First-principles data

| crystal | symmetry | system | theory | remark | result |
|---|---|---|---|---|---|
| orthorhombic Cu1 Hg2 Te3 | Imm2 | (010) slab, sites: 1 | RPA, on RPBE's structures | relaxed again to a volume 10% larger than its try's | adsorption energy ΔE_ads of H at the random-phase approximation (RPA) level -0.10 eV; ΔE_ads of CH₃ at the RPA level 0.36 eV; ΔE_H* − ΔE_CH₃* at the RPA level -0.46 eV |
| orthorhombic Co1 Zn1 Zr1 | Cmcm | (010) slab, sites: 1 | RPA, on RPBE's structures | - | adsorption energy ΔE_ads of H at the random-phase approximation (RPA) level -0.64 eV |
| Heusler Co₂FeSi | - | (110) slab, sites: 1 | RPA, on RPBE's structures | - | adsorption energy ΔE_ads of H at the random-phase approximation (RPA) level -0.48 eV; adsorption energy ΔE_ads of N at the random-phase approximation (RPA) level 0.33 eV; RPA adsorption energy of H relative to that of N -0.81 eV |
| hexagonal B2 Ir3 Sc1 | P6/mmm | (10-10) slab | RPA, on RPBE's structures | - | adsorption energy ΔE_ads of H at the random-phase approximation (RPA) level -0.92 eV |